First-principles data

bare TiN(100) versus amorphous SiO2 with 4.1 OH per nm², initial uptake of MoCl5 after the inhibitor (tert-butyl)(dimethylamino)dimethylsilane (100 Pa; a layer with a one-molecule gap in each cell wherever it stays), precursor at 10 Pa / transition-state theory on optB88-vdW//r²SCAN+rVV10 (no better than guessing on published processes) (remark: r2SCAN+rVV10 missed its lab check on sticking probabilities; first steps on ideal surfaces, not a film's selectivity; one patch of a glass that a learned potential made; the slab has a lower form; this approach missed its lab check on selectivity) / log10 of the uptake rate on TiN(100) over that on SiO₂ at 250 °C 4.1